First-principles data

Crystal  Symmetry  System  Functional  Remark  net magnetization [μB per atom]
U-Sn compound USn  #123  -  DFT (PBEsol)  -  1.1
LaCo  P63/mmc  +1% biaxial strain in the (0001) plane  HLE17  doubtful  0.1
tantalum niobium vanadium oxide TaNbVO₆  #8  spiral order, spins rotating in 120° steps  WC  -  0.0
Co-Pt-Rh compound Co₂Pt₂Rh₃  #160  keeping the Co₂Pt₂Cu₃ lattice  GAM  -  0.8
Fe-Ir-Ni-Al compound FeIrNiAl  #47  -  PBEsol+SOC  -  0.9
MgMn₇S₄Se₄  #156  keeping the MgZn₇S₄Se₄ lattice  DFT (PBEsol)  -  2.1
vanadium molybdenum tantalum selenide VMo₂TaSe₈  #156  uniaxial [11-20] strain of +1.5%, laterally clamped  DFT-LDA  -  0.1
Cu4P6N12O  I-43m  -  DFT (PBEsol)  -  0.2
Zn2Fe3Ge  R-3m  -  DFT (r2SCAN)  -  1.1
RbIrSbO6  P312  +1.8% shear strain between [11-20] and [0001]  hybrid DFT (HSE06)  -  0.3
V5WFe4  P4/mmm  -  DFT (r2SCAN)  doubtful  0.3
tetragonal rutile VO₂  -  [110]–[001] shear strain: +0.75%  hybrid DFT (HSE06)  -  0.3
Ni3Ag  Pmm2  -  WC  -  0.4
Mo-Mn-Cu compound MoMnCu₆  #187  -  N12  not the ground state  0.5
BaEr2CoO5  Immm  -  DFT (PBEsol)  -  0.9
wurtzite MnS  -  -  PBEsol+SOC  not the ground state  2.4
ErSBr  #59  -  LDA+U  -  1.0
Ni-Co-Al compound Ni₃Co₄Al  #123  keeping the Ti₃Co₄Al lattice  SCAN  -  1.2
Fe-Co-Ga compound Fe₅Co₆Ga  #65  [001]–[010] shear strain: +0.75%  WC  -  1.9
hafnium titanium chromium carbide HfTi₂CrC₄  #12  -  DFT (PBEsol)  -  0.1
iron cobalt indium nitride FeCo₂InN  #123  -  AM05  -  0.6
C₁₀H₂CuF₁₂O₄  #2  at 2 GPa  r2SCAN+D3(BJ)  -  0.0
MnS2  P63mc  -  rev-vdW-DF2  -  0.9
Ce-Y-Ni-Bi compound CeYNi₂Bi₂  #115  -  v2-sregTM  -  0.2
chromium cobalt germanide CrCo₂Ge  #123  -0.8% (110) biaxial strain  DFT (PBEsol)  -  1.0
UIr2  Fd-3m  -  r2SCAN+SOC  -  0.5
La2FeIr4Sn3  P-4m2  -  DFT (r2SCAN)  -  0.3
vanadium gallium fluoride VGaF₃  #221  -2% (001) biaxial strain  r2SCAN+rVV10  -  0.0
CsCl-type FeAl  -  -2% uniaxial deformation along [110]  hybrid DFT (HSE06)  doubtful: the cells may be in different spin or electronic states, so their differences needn't come from the stated change  0.5
molybdenum selenide Mo₃Se₄  #166  -  hybrid DFT (HSE06)  not the ground state  1.1
VPd5Te  P4/mmm  +1.5% uniaxial strain along [001], other dimensions held  DFT (PBEsol)  -  0.0
BiCrCl6  C2  -  AM05+U+SOC  -  0.4